Calculated properties

* cubic Tl2PtCl6(100) with a cubic ZrN(100) overlayer: r²SCAN+rVV10 smallest cross-interface atomic separation 2.68 Å, dipole-induced potential shift at the interface -2.88 eV
* cubic TiC(100) with a rutile RuO2(110) overlayer: r²SCAN+rVV10 ideal work of separation (W_sep) 2.70 J/m², smallest cross-interface atomic separation 1.41 Å, contact potential difference 0.912 eV
* bilayer with GeH on top of BiBrTe: r²SCAN+rVV10 with HSE06 band edges conduction band offset (GeH relative to BiBrTe) 1.37 eV
* rhombohedral Sn2Au3Li3 [R3m]: r²SCAN crystallographic density D_x 9.84 g/cm^3, energy above the convex hull of competing phases 4 meV atom⁻¹, cohesion energy 3.14 eV per atom, N(E_F) 0.23 per eV per atom
* rhombohedral Al2O3(01-12) with a tetragonal CdAs2(100) overlayer, coincidence cell 2: r²SCAN+rVV10 ideal work of separation (W_sep) 0.703 J/m², smallest cross-interface atomic separation 2.35 Å, dipole-induced potential shift at the interface 0.438 eV
* hexagonal NiSb(0001) with a MoSi2-type TaNi2(110) overlayer: r²SCAN+rVV10 smallest cross-interface atomic separation 2.33 Å, contact potential difference 0.257 eV
* rhombohedral Bi2Te2S(0001) with a bcc Cr(111) overlayer: r²SCAN+rVV10 smallest cross-interface atomic separation 2.72 Å, dipole-induced potential shift at the interface -0.804 eV
* bilayer with ZrS3 on top of InSe: HSE06 with r²SCAN's spin-orbit shift calculated bandgap of InSe 2.39 eV, calculated bandgap of ZrS3 2.01 eV